DFT results

| formula | symmetry | case | method | length of the most stretched Cd–P bond at 0% shear strain [Å] | length of the most stretched Cd–P bond at 1.4% shear strain [Å] | length of the most stretched Cd–P bond at 3.5% shear strain [Å] | length of the most stretched Cd–P bond at 7% shear strain [Å] | length of the most stretched Cd–P bond at 10.5% shear strain [Å] | length of the most stretched Cd–P bond at 14% shear strain [Å] |
|---|---|---|---|---|---|---|---|---|---|
| indium(III) phosphide | #216 | ordered substitutional alloy with Cd occupying 1/8 of the In sites, neutral In7CdP8 cell of symmetry F-43m, in shear on (111) along [11-2], other stresses relaxed | r2SCAN | 2.546 | 2.545 | 2.545 | 2.546 | 2.550 | 2.557 |